Computed values

| Compound | Symmetry | System | Method | Remark | Result |
|---|---|---|---|---|---|
| diamond cubic elemental silicon | - | substitutional Rh, q = +1 | PBEsol (partly with r2SCAN force constants) + T-matrix | not checked against measurements; from a small supercell, whose images affect the defect strongly | frequency of the lowest phonon-scattering resonance, sharp or broad, determined from scattering phase shifts 2.4 THz |
| 3C-carborundum | - | S substituting for C, q = +1, S = 1/2, n_def = 1 × 10²⁰ cm⁻³, no scattering by free electrons or holes | PBEsol (partly with r2SCAN force constants) + T-matrix and Boltzmann transport | the same calculation in r2SCAN missed its lab check on dopants that give free carriers; the defect's scattering is probably a little low; leaves out scattering by the defect's spin or reorientation | average rate of phonon scattering by defects at 2 THz from bond-stiffness changes alone 0.055 ns⁻¹; average rate of phonon scattering by defects at 3 THz from bond-stiffness changes alone 0.32 ns⁻¹; average rate of phonon scattering by defects at 4 THz from bond-stiffness changes alone 1.3 ns⁻¹; average rate of phonon scattering by defects at 6 THz from bond-stiffness changes alone 16 ns⁻¹; average rate of phonon scattering by defects at 8 THz from bond-stiffness changes alone 110 ns⁻¹; average rate of phonon scattering by defects at 12 THz from bond-stiffness changes alone 59 ns⁻¹ |
| gaseous GaEtCl2 | - | name: dichloro(ethyl)gallium | binary-encounter-Bethe (BEB) theory on G0W0 levels//ωB97X-D3(BJ) | not checked against measurements | electron energy at which the ionization cross section peaks 72 eV |
| ScAl2 | Fd-3m | free-standing 0.46 nm diameter [110] nanowire, 5 atoms per unit cell, composition Al3Sc2 | r2SCAN | this method missed its lab check on elements' work functions; magnetic here, unlike the bulk, perhaps spuriously; counted from a Fermi level inside its gap | electron work function 3.48 eV |
| zircon-type hafnium(IV) silicate | - | Ni substituting for Hf, charge -2, spin 1, about C2v symmetry, nucleus: Si with 4 O at 1.61 to 1.64 Å, 3.71 Å from the atom with the most spin, mean of 2 alike | DD-PBE0 on HSE06 geometries | the isotropic part lacks core polarization | ²⁹Si Fermi contact term -1.46 MHz; anisotropic HF interaction constant b for ²⁹Si (defined by A∥ = a + 2b) -0.42 MHz |
| bulk SiGe (F-43m) in which 3.12% of the germanium sites are occupied by manganese (impurity density 7.3×10²⁰ cm⁻³) | - | ordered alloy, periodic dopants in charge state q = 0, undoped lattice parameters from r2SCAN, w/o SOC | r2SCAN | not checked against measurements; its carriers are neither clearly free nor bound | doping-induced shift of the lowest sublevel of the split Ec (minority spin, ↓) -0.065 eV; weight of the conduction band minimum (CBM) state in its lowest split level, minority spin 78 %; dopant-induced shift ΔE of the second-lowest sublevel of the minority-spin conduction-band edge 0.527 eV; CBM spectral weight in the second lowest of its split levels (minority spin) 10 % |
| aqueous [Co(C2O4)(OH)(H2O)3] | - | octahedral, singlet, ligand bound by 2 carboxyl O; ligand, in any protonation state: oxalate | ωB97M-V/SMD//B3LYP-D4 with no outer waters | - | smallest Wiberg bond index for carboxy O atoms bound to Co 0.42; Co–O(ligand carboxyl) Wiberg bond order (max.) 0.43; Wiberg bond index (WBI) between Co and the hydroxo ligand 0.58; lowest Wiberg index between cobalt and an aqua ligand 0.23; highest Wiberg bond index (WBI) between Co and a coordinated water molecule 0.28 |
| scission of surface-bound CHCHCCH(O)CH2CHCC into surface-bound CHCHCCHO and CH2CHCC on Rh(100) | - | - | optB88-vdW//rev-vdW-DF2 | the same calculation in rev-vdW-DF2 missed its lab check | activation energy from the adsorbed reactant 0.61 eV |